Computed values

compound & symmetry & case & theory & remark & dissociative chemisorption energy of H$_2$ with fragments on neighbouring sites at the r²SCAN level [eV] \\
\hline
NSc$_6$Zr$_2$ & C2/c & (010) surface plane & DFT (r2SCAN) & on (010), next to Sc and Zr & -2.02 \\